DFT results

- aqueous half-reaction [Cu(C2H4NO2)(H2O)4]⁺ + e⁻ ⇌ [Cu(C2H4NO2)(H2O)] + 3 H2O, ligand, in any protonation state: glycinate: ωB97M-V/C-PCM//B3LYP-D4 with no outer waters and a literature proton hydration energy (remark: the same calculation in ωB97M-V/SMD missed its lab check) standard reduction potential E° versus the standard hydrogen electrode 0.33 V
- cubic titanium(III) nitride in Fm-3m, diffusion of interstitial Cu: r2SCAN copper Bader net charge in the minimum-energy state 0.48 e, Cu magnetic moment in the lowest-energy configuration 0.0 Bohr magnetons, defect-induced volume change upon relaxation, lowest-energy state 16.9 Å^3, closest Cu-N contact in the lowest-energy structure 1.92 angstrom, closest Cu-Ti contact in the lowest-energy structure 2.19 angstrom
- diamond cubic Si in Fd-3m, S on Si's site next to Sn on Si's site, net spin 1 μB at charge +1 and 0 μB at charge 0: DD-r²SCAN (remark: from an extrapolated curve; such barriers missed their lab check, and real ones can be far lower) height of the crossing point above the initial-state minimum in the configuration coordinate diagram, electron capture at q = +1 1.33 eV
- Hf0.5Zr0.5O2:Er (Pca2₁, 18.8% cation-site substitution, 4.69% of O sites vacant for charge balance), fully relaxed, one Hf13Zr13Er6O61 special quasirandom structure (SQS), single-domain, x_1 along the long axis and x_3 along P, with P referenced to fluorite: r²SCAN+rVV10 (remark: the polar phase is strongly distorted; a more distorted form of the stress-free polar phase is lower; functionals disagree widely) frozen-ion piezoelectric stress coefficient e33 0.44 C/m2, internal-strain term of e33 -1.05 C/m2
- hydroxylated m-HfO2(001) with 7.6 bridging OH/nm², band of the rock of CH3 bonded to Si (mixed with the antisymmetric Si-C stretch of CH3 bonded to Si; the 2nd highest in wavenumber of 3 such; 2 modes per cell) at the reacting site after the step O-H* + SiMe3(NMe2) → O-SiMe3* + HNMe2, slab model with a cell area of 1.1 nm²: PBEsol (remark: not checked against measurements; the product may have lower forms) infrared intensity per cell for polarization perpendicular to the surface 0.6 km/mol
- amorphous InGaZnO4 of low density (5.53 g/cm³), O atom (bonded to 1 In, 2 Ga and 1 Zn at 1.90 to 2.24 Å), defect-free, quenched sample 1: r²SCAN with semicore states (remark: such values missed their lab check; a learned potential made the glass) ¹⁷O QCC (C_Q) 2.32 MHz
- Ir_Mo point defect in suspended monolayer 2H-MoTe2: rev-vdW-DF2 (remark: not checked against measurements) E_f (q = 0, fcc Ir and bcc Mo references) 1.71 eV
- Si3H8* → SiH3SiH2SiH2* + H* on Ni/Si-terminated NiSi(111): rev-vdW-DF2 (remark: not checked against measurements) energy change of the surface reaction, each species adsorbed on its own -1.22 eV